{"compound": "W3MoS2Se6", "space_group": "P3m1, trigonal", "system": "S-site I (next to 3 Mo), 1 in 6", "method": "r²SCAN", "remark": "doubtful: the moment doesn't fit the electron count, so bands are partly filled on this k-mesh", "calculated widest gap near the Fermi level [eV]": 0.596, "calculated gap between filled and empty levels [eV]": 0.000}